r2SCAN predicts that TiNbN in P4/nmm has a density of states within about 0.2 eV of the Fermi level of 0.410 states/eV per atom.

LDA gives CdZn2Ge3As6 in C2, #5 a density of states within about 0.4 eV of the Fermi level of 0.151 states/eV per atom.

PET-OMat-S (machine-learned potential) gives GaCu2PSe4 in I-42m, #121 a formation energy of -0.2 eV/atom.

r2SCAN+SOC predicts that WCrB2 in Amm2 has a density of states within about 0.2 eV of the Fermi level of 0.504 states/eV per atom.

PBE0-1/3 predicts that BiSc2SbO8 in Cmmm, #65 has a theoretical smallest direct gap of 3.558 eV.

PBEsol predicts that Na2H2ClF3 in Pm, #6 (+4.5% equibiaxial strain in (001), other strain components zero) has a lowest optical phonon at the zone centre (negative if imaginary) of 59.74 cm⁻¹.

PBEsol predicts that Ga7P4Sb3 in R3m, #160 has a shear modulus (Hill average) of 36.94 GPa, a Young's modulus (Hill average) of 93.26 GPa, an elastic constant C11 of 116.7 GPa, an elastic constant C12 of 43.94 GPa, an elastic constant C13 of 32.45 GPa and an elastic constant C33 of 138.3 GPa.

MACE-MPA-0 (machine-learned potential) predicts that TaAg2Al3 in P4mm has a formation energy of 0.0 eV/atom.